DFT results

In4SSe3 (P-3m1) (P-3m1-type order, 17% pairs of dissimilar atoms) was studied in HSE (remark: doubtful: it includes the strain energy of another functional's geometry), where its energy difference ΔE with respect to the P3m1 ordered configuration equals 0.032 meV/atom. MoSSe (P63mc) was studied in DFT-LDA (remark: doubtful: it includes the strain energy of another functional's geometry), where its energy difference ΔE with respect to the P3m1 ordered configuration equals -4.957 meV/atom.